DFT results

[LDA] polar orthorhombic (Pca21) HfO2 with Eu on 6.25% of the cation sites and compensating vacancies on 1.56% of the O sites, stress-free, one quasi-random Hf30Eu2O63 cell, uniform polarization reversal with the polar and spacer layers swapping roles (remark: not checked against measurements): ΔE between final and initial polarization states, E_final − E_initial, with dopants kept on their original sites = 20.8 meV per formula unit, half of the polarisation reversal 2P_s along the c-axis = 51.1 μC/cm2
[optB86b-vdW on r2SCAN geometries] Nb₂N (diniobium nitride) (space group P3̄1m), diffusion of interstitial germanium (remark: not checked against measurements; a lower, disordered structure isn't counted): in-plane migration barrier, (001) plane = 1.82 eV, barrier to long-range 3D migration = 2.96 eV, solution energy at the highest saddle point, relative to bulk Ge = 5.88 eV, energy of the true interstitial relative to the lowest-energy configuration, in which it occupies a host site = 0.56 eV, direct interstitial hopping barrier (no intermediate substitutional configuration) = 1.26 eV
[LDA + Landauer transport] Ti impurity in a Σ5(001) twist boundary of FCC Cu, replacing Cu, 3.13 solute atoms per nm² (remark: the same calculation in r2SCAN missed its lab check on pure metals' clean boundaries; what a magnetic solute adds depends strongly on the functional; the functionals differ on the solute's moment; may not be converged; its magnetic state is unsure): solute-induced increase in specific grain boundary resistance = 0.558 fΩ m², Sharvin-corrected specific resistance = 0.718 fΩ m², electron reflection coefficient R (mean) = 44.3 %, areal Landauer conductance = 0.6177 ×10¹⁵ S/m²
[rev-vdW-DF2//r2SCAN+rVV10] Ti(OiPr)4 adsorbed on bare In0.5Ga0.5As(110), molecular adsorption, coverage 0.51 nm⁻² (remark: the same calculation in r2SCAN+rVV10 missed its lab check; the alloy is an ordered stand-in): E_ads (negative for stable adsorption) = -1.38 eV
[HSE06] anatase titanium dioxide (space group I4₁/amd), magnesium at the titanium position (Mg_Ti), overall spin moment 1 μB when the defect charge is +1, 0 μB when it is 0 (remark: the same atoms are lower as another defect; such values missed their lab check): effective phonon frequency ħΩ for charge state +1 in the +1/0 configuration coordinate diagram = 38 meV, E_rel (q = 0, from the q = +1 geometry) = 1.56 eV, SHR in charge state 0, from the geometry of charge state +1 = 32, effective phonon frequency ħΩ for charge state 0 in the +1/0 configuration coordinate diagram = 44 meV, emission bandwidth at 0 K for electron capture by a center of charge +1 = 0.64 eV
[r²SCAN] indium on the hafnium site near the interface of a-HfO₂ on a-InGaZn₄O₇, layer: amorphous HfO₂, distance from interface 1: 0.7 Å, bonded atoms: 5 O (remark: one site in one model; a metastable level in HSE06; involves a charge at which the stack's own anions bond to each other; the same calculation in HSE06 missed its lab check): trap energy ET − EV for the +1/0 transition, with respect to the a-InGaZn₄O₇ valence band = 0.53 eV
[PBEsol] amorphous InGaZnO4 with 6.9 OH per nm², band of the twist of SiH2 bonded to two O (mixed with the bend of OH bonded to two Zn; one mode per cell) at the reacting site after the step O-H* + O-SiH2(NHtBu)* → (O)2SiH2* + tBuNH2 (earlier: SiH2(NHtBu)2 binds at O-H and loses NHtBu as tBuNH2), 1.2 nm² cell (remark: not checked against measurements; one small patch, and a learned potential made the glass; the product may have lower forms): per-cell infrared absorption intensity for light polarized normal to the surface = 0.3 km/mol
[ωB97M-V//ωB97X-D3(BJ)] the gas-phase protolysis Ru(NH2)2Cl2 + NH3 → Ru(NH2)3Cl + HCl (remark: this method missed its lab check on transition metals' reaction enthalpies): ΔrH(298 K) = 42.6 kJ mol⁻¹, ΔGr at 1 bar and 100 °C = 48.0 kJ mol⁻¹, ΔGr at 1 bar and 200 °C = 48.8 kJ mol⁻¹, ΔGr at 1 bar and 300 °C = 49.5 kJ mol⁻¹, ΔGr at 1 bar and 400 °C = 49.9 kJ mol⁻¹
[harmonic transition-state theory on RPBE//rev-vdW-DF2] dissociation of adsorbed NH₃ into adsorbed NH₂ and H on O-precovered Ir(111) (9.7 O atoms per nm²), 1.03 nm² surface supercell (remark: the layer rearranges into a higher form than its reference, and a lower one may exist; the barrier may be too high, as the path starts above the reactants' lowest state; the search may have missed a lower arrangement of the layer): log10 of the forward rate constant in s⁻¹ at 200 °C = -6.1, log10 of the forward rate constant in s⁻¹ at 300 °C = -2.8, log10 of the forward rate constant in s⁻¹ at 400 °C = -0.4, common logarithm of the rate constant of the back reaction in s⁻¹ per site, at 300 °C and unit coverages = 11.3
[HSE06 on r2SCAN geometries] amorphous InGaZnO_x (In/Ga/Zn molar ratio 4/1/1), H atom (neighbours In at 2.06 Å (which has 5 O), In at 2.12 Å (4 O), In at 2.19 Å (4 O); nearest O at 2.71 and 2.75 Å) at an O vacancy holding one H (charge +1; as H on metal; the missing O was bonded to 3 In; nearest metals In at 2.1 Å, In at 2.2 Å, In at 2.2 Å, In at 3.0 Å and In at 3.5 Å) (remark: such values missed their lab check, which had only other elements; a learned potential made the glass; the sign means little, as η is near 1): C_Q(²H) = -0.028 MHz, asymmetry ηQ of the quadrupole coupling tensor = 0.94
[ωB97M-V//ωB97X-D3(BJ)] the gas-phase ligand exchange MoF6 + Ga(CH3)3 → Mo(CH3)F5 + Ga(CH3)2F (remark: not checked against measurements): ΔrH(298 K) = -9.6 kJ mol⁻¹, ΔGr at 1 bar and 100 °C = -16.4 kJ mol⁻¹, ΔGr at 1 bar and 200 °C = -18.6 kJ mol⁻¹, ΔGr at 1 bar and 300 °C = -20.8 kJ mol⁻¹, ΔGr at 1 bar and 400 °C = -23.1 kJ mol⁻¹
[RPBE on PBEsol geometries] Ag (silver) (space group Fm3̄m), interstitial hydrogen atom at the 1/2⟨110⟩ edge dislocation, b = 1/2⟨110⟩, line direction ⟨112⟩, slip plane (111), defect spacing of 9.9 Å along the line (remark: the same calculation in r2SCAN missed its lab check): dislocation binding energy Eb (Eb > 0 means attraction) = 0.07 eV